Computed values

We ran PBEsol on HSE06 geometries on interstitial Cr in diamond cubic Si (space group Fd-3m) (charge +1, spin 5/2, about Td symmetry, nucleus: Cr with 10 Si at 2.47 to 2.76 Å, part of the defect and with the most spin) (remark: transition-metal guests' couplings missed their lab check; the orbital term is left out, and may be large) and found that its isotropic ⁵³Cr hyperfine coupling constant is 14.0 MHz and its b(⁵³Cr) (hyperfine convention A∥ = a_iso + 2b) is 0.00 MHz. We ran a collision-limit estimate on r2SCAN-D4//PBE0-D3(BJ) with Lindemann falloff on the gas-phase reaction SiBr3N(CH3)2 → SiBr3NCH3 + CH3 (remark: not checked against measurements) and found that its upper bound on the rate constant as log10(k/s⁻¹), 300 °C, 100 Pa N₂ is -9.7. We ran r2SCAN meta-GGA on Zr substituting for Ni at the Σ9 (221)[1-10] symmetric tilt grain boundary in CsCl-type NiAl (one Zr atom per 0.25 nm² of boundary, pulled along its normal at 0 K with the lateral lattice held, 56-site bicrystal 4.0 Å across at its narrowest with boundaries 14 Å apart) (remark: a lower structure of the boundary may exist) and found that its mean lateral stress (at the highest normal stress, tension positive) is 7.7 GPa and its shear stress on the boundary plane (at the highest normal stress) is 0.0 GPa. When the Au_Nb defect in niobium metal is calculated with RPBE (remark: the same calculation in PBEsol missed its lab check), the relaxation volume is -1.5 Å³, the slope of the defect formation energy versus biaxial strain in the (110) plane (tensile positive) is 8 meV/% and the strain derivative of the defect formation energy under uniaxial tension along [100] is 5 meV/%. We ran HSE06 on r2SCAN geometries on an In atom (neighbours O at 2.05, 2.08, 2.12, 2.13 and 2.45 Å; nearest metal Ga at 3.03 Å; 4.11 Å from the defect) at an O vacancy (charge +1; the missing O was bonded to 1 In and 3 Zn; nearest metals Zn at 2.0 Å, In at 2.1 Å, Zn at 2.2 Å, Zn at 2.5 Å and Zn at 3.4 Å) in InGaZnO₄ (amorphous) (remark: a learned potential made the glass; it may ionize in a larger cell; this form is never the stable one in HSE06) and found that its spin-up minus spin-down s-electron count in the atomic PAW sphere is 0.004 electrons, its p component of the local spin magnetization in the PAW sphere is 0.001 electrons and its d component of the site-projected spin magnetisation (PAW sphere) is 0.000 electrons. We ran rev-vdW-DF2 on scission of a ring bond in cyclo[CCCH(O)CHCH]*, yielding CCHCHCH(C)O*, on Ir(211) (remark: this method missed its lab check) and found that its intrinsic activation energy of the surface step, from the adsorbed reactant is 0.83 eV. When Lu,Nb co-doped antipolar orthorhombic Pbca ZrO₂ with 3.12% Lu and 3.12% Nb on the cation sites (zero external stress, random alloy modelled by one Zr₃₀LuNbO₆₄ SQS) is calculated with r2SCAN meta-GGA (remark: not checked against measurements), the calculated band gap E_g (counting any defect levels) is 3.61 eV. We ran a collision-limit estimate on ωB97M-V//PBE0-D3(BJ) on the gas-phase reaction MoO2(NH2)2 → MoO2(NH2) + NH2 (remark: not checked against measurements) and found that its log₁₀ of the upper-bound high-pressure-limit rate coefficient in s⁻¹ at 200 °C is -21.5, its log₁₀ of the upper-bound high-pressure-limit rate coefficient in s⁻¹ at 300 °C is -14.6 and its log₁₀ of the upper-bound high-pressure-limit rate coefficient in s⁻¹ at 400 °C is -9.7.